Calculated properties

* hydroxylated monoclinic HfO2(-111), with 2.3 terminal OH and 2.3 bridging OH per nm², reaction O-H* + HfCl4 → O-HfCl3* + HCl at a full inhibitor layer of (dimethylamino)trimethylsilane (bound by SiMe3(NMe2) + H* → SiC3H9* + C2H7N; 3.1 per nm²), less one molecule per cell,, 1.31 nm² cell, gas at 10 Pa: transition-state theory on optB88-vdW//r2SCAN+rVV10 (remark: not checked against measurements; from a constrained structure, not a true saddle; the reference layer relaxed to a lower form; with estimated vibrations) log10 of the net rate per site in s⁻¹, ignoring competing reactions (150 °C) -2.3, log10 of the net rate per site in s⁻¹, ignoring competing reactions (250 °C) 0.8, log10 of the net rate per site in s⁻¹, ignoring competing reactions (350 °C) 2.8